Computed values

Co₄P₄Se₃S [R3] / DFT-LDA (remark: doubtful: it includes the strain energy of another functional's geometry) / mixing enthalpy with respect to P213 CoPS and P213 CoPSe 12.45 meV atom⁻¹
Co2P2SeS [P21] / LDA (VWN) (remark: doubtful: it includes the strain energy of another functional's geometry) / mixing enthalpy with respect to P213 CoPS and P213 CoPSe 15.97 meV atom⁻¹